Computed values

crystal  theory  result
O2 on Ru(0001) under +2% strain, precovered with 3/8 ML O next to the pair  PET-MAD (a learned potential)  ΔE‡(O2 dissociation) 0.00 eV; O2 adsorption energy (dissociative) -5.90 eV
As substituting for Si in plane 5 (site 3, 4 Si neighbors) at the a-Ti0.50Si0.50/Si interface, wide sample 1  r2SCAN (VASP, relaxed)  bulk-to-site segregation energy -0.268 eV; shift in the Schottky barrier for electrons -0.308 eV; dopant-induced volume change -2.83 Å^3
tin dopant occupying germanium site 3 in atomic plane 1, surrounded by 3 Ti, 1 Ge and 2 Si atoms, in sample 3 of the interface between Si0.5Ge0.5 and amorphous Ti0.62(Si,Ge)0.38  HSE06 + spin-orbit coupling  bulk-to-site segregation energy 0.0225 eV; shift in the Schottky barrier for electrons -0.00673 eV
In for Si in plane 2 (site 1, with 4 Si as neighbours) at a contact of amorphous Ti0.33Si0.67 on Si, sample 1  r2SCAN (VASP, relaxed)  bulk-to-site segregation energy -0.782 eV; shift in the Schottky barrier for electrons 0.0717 eV; dopant-induced volume change 2.89 Å^3
As_Si at the a-Ti0.50(Si,Ge)0.50/Si0.5Ge0.5 contact (sample 4, plane 5, site 1, neighbours: 1 Ge, 3 Si)  a tunnelling model on HSE06 + spin-orbit coupling  log₁₀ of the contact resistance-area product in Ω·cm² -9.41
selenium atom replacing silicon at film site 6, with 7 titanium and 2 silicon neighbours, in wide sample 3 of an amorphous Ti0.50Si0.50 contact to silicon  HSE06 (our DFT code, unrelaxed)  bulk-to-site segregation energy -1.37 eV; shift in the Schottky barrier for electrons -0.00473 eV
oxygen adsorbed on Y(0001)  r2SCAN (our DFT code)  adsorption energy E_ads of O at 1/4 monolayer -6.61 eV; differential Ead of O (θ from 1/4 to 1/2 ML) -6.61 eV; adsorbate-induced work function change at 1/4 ML 0.16 eV; ν⊥(O) at 1/4 ML 196 cm^-1
the insertion of SiH(OH) into H3Si-F  r2SCAN (PySCF)  well depth of the reactant complex 13.18 kJ mol⁻¹; insertion barrier height 4.46 kJ mol⁻¹; ΔE_rxn -212.05 kJ mol⁻¹
a Σ5(210) grain boundary in Co with N in hole 1 and P for its tight atom, in a 2-fold cell  PET-OMATPES (a learned potential)  segregation energy per defect -0.688 eV; grain boundary excess energy 0.714 J/m2; excess volume per unit grain boundary area 0.686 Å
atomic oxygen on the Al monolayer supported on Re(0001) at a strain of +2%  BEEF-vdW (VASP)  adsorption energy E_ads of O at 1/4 monolayer -4.46 eV; differential Ead of O (θ from 1/4 to 1/2 ML) -4.21 eV; incremental adsorption energy of O from 1/2 to 1 ML coverage -4.83 eV; adsorbate-induced work function change at 1/4 ML 0.55 eV
P migration along Ge–O–Si⁴⁺ (Ge replacing Si³⁺) at the Si(110)/SiO2 interface under +4.4% strain (model A, across bridge 19, Si–O–Si angle 143°)  PET-MAD (a learned potential)  net energy change on hopping 1.00 eV; energy barrier for the hop 1.59 eV
O on Sc(0001) under -2.5% strain  HSE06 (VASP)  adsorption energy E_ads of O at 1/4 monolayer -6.57 eV; differential Ead of O (θ from 1/4 to 1/2 ML) -6.67 eV; incremental adsorption energy of O from 1/2 to 1 ML coverage -6.57 eV; adsorbate-induced work function change at 1/4 ML -0.22 eV
Sn for Si in the film (site 9, with 6 Ti and 3 Si as neighbours) at a contact of amorphous Ti0.50Si0.50 on Si, sample 1  r2SCAN (VASP, relaxed, spin orbit: False)  bulk-to-site segregation energy 0.678 eV; shift in the Schottky barrier for electrons -0.0661 eV; dopant-induced volume change 8.48 Å^3
Ga migration along the CH2–Si⁴⁺–CH2 path (each CH2 replacing O) at the Si(110)/SiO2 interface under -1.2% strain (model A, around site 42, Si–O–Si angles of 164° and 121°)  PET-MAD (a learned potential)  net energy change on hopping 0.505 eV; energy barrier for the hop 1.14 eV
a Σ5(210) grain boundary in Co, second form  PET-MAD (a learned potential)  grain boundary excess energy 1.56 J/m2; excess volume per unit grain boundary area 0.137 Å
Σ27(115) grain boundary in Cu with S in hole 1 and its roomy atom taken out  PET-MAD (a learned potential)  segregation energy per defect -0.585 eV; grain boundary excess energy 0.794 J/m2; excess volume per unit grain boundary area 1.25 Å